Task: estimate the DFT-HSE06 result for a Nb–Y defect pair (Nb_Hf–Y_Hf) in monoclinic HfO2 (remark: the host may rearrange around Y_Hf(+1)).
Answer: complex binding energy (positive if bound) for Fermi level at the host's own trapped hole's level 0.01 eV

Q: What does DFT-HSE06 give for a Ge–S defect pair (Ge_Si–S_O) in low quartz (SiO2) (remark: Ge_Si–S_O(+3) may not be converged; the host may rearrange around Ge_Si–S_O(+3); S_O(+2) may not be converged; the host may rearrange around S_O(+2))?
A: The complex binding energy (positive if bound) for Ge_Si^{×} + S_O^{••} + h⁺ → (Ge_Si–S_O)^{•••} is 1.34 eV.

Q: What does DFT-HSE06 give for a F–vacancy defect pair (F_O–Vac_Y) in cubic Y2O3 (remark: the host may rearrange around F_O–v_Y(+2); the host may rearrange around v_Y(+2); a lower state of v_Y(+2) may be missing)?
A: The complex binding energy (positive if bound) for Fermi level at the host's own trapped hole's level is 0.15 eV.

Q: What does DFT-r2SCAN give for C on O's site next to Ti on Zr's site in monoclinic ZrO2 [P21/c]?
A: The complex binding energy (positive if bound) for C_O^{••} + Ti_Zr^{×} → (C_O–Ti_Zr)^{••} is 1.38 eV and the complex binding energy (positive if bound) for C_O′′ + Ti_Zr^{×} → (C_O–Ti_Zr)′′ is 0.51 eV.

Q: What does DFT-HSE06 give for a vacancy–H defect pair (Vac_O–H_i) in β-Ga2O3?
A: The complex binding energy (positive if bound) for Fermi level at the host's own trapped hole's level is -0.51 eV and the complex binding energy (positive if bound) for E_F at midgap is -0.51 eV.

Task: estimate the DFT-HSE06 result for Al on Si's site next to Ge on Si's site in 4H-SiC [P63mc].
Answer: complex binding energy (positive if bound) for E_F at the VBM 0.00 eV, complex binding energy (positive if bound) for E_F at midgap -0.05 eV, complex binding energy (positive if bound) for E_F at the CBM -0.05 eV and complex binding energy (positive if bound) for neutral pair from neutral constituents 0.00 eV